- Zr3Si3N8 [R3, No. 146], -1.2% biaxial strain in the (0001) plane: DFT (LDA) calculated E_g 2.38 eV
- Pb2HfTiO6 [R3m, No. 160]: DFT (LDA) heat of formation -2.72 eV/atom